DFT results

crystal & case & method & remark & length of the defect's F-F bond [Å] & net μ$_{spin}$ [μB] \\
\hline
α-CaF$_2$ & fluorine–vacancy defect pair (F$_{i}$–Va$_{Ca}$), charge -1, C3v symmetry & r²SCAN & the structure may be metastable in r2SCAN & 1.412 & 0 \\